Computed values

When a regular Al-O bond near the interface of Al2O3 on GaN(0001) (1.6 Å into the amorphous Al2O3 from interface 1, the Ga face, (0001), of GaN against Al2O3, total charge 0, reaction: among the atoms of Al-O + HF, a step that breaks O-Al, Al-O and O-Al and forms Ga-O, O-Al, O-Al, O-Al, Al-O and Al-F) is calculated with r2SCAN + transition-state theory with a kT/h prefactor (remark: one path at one site in one model; a more direct path may be much lower; not checked against measurements), the log10 of the forward rate per second (at 125 °C) is 0.6, the log10 of the forward rate per second (at 400 °C) is 5.9, the log10 of the reverse rate per second (at 125 °C) is -2.0 and the log10 of the reverse rate per second (at 400 °C) is 4.3.

We ran PBEsol ΔSCF on r2SCAN+rVV10 geometries on a surface O atom (bonded to 2 Al, and to Al of the adsorbate; level with the adsorbate-free surface's top heavy atom) beside intact adsorbed AlMe2Cl on bare amorphous Al2O3 (coverage 0.90 per nm²) (remark: its lab check passed, but had no case like this; one small patch, and a learned potential made the glass; at best metastable, as a reacted form is lower) and found that its oxygen 1s ionisation energy referred to the adsorbate-free surface's vacuum level after calibration against a single measured line is 536.93 eV and its oxygen 1s core-electron binding energy shift (ΔCEBE) from the same level in the substrate is 0.04 eV.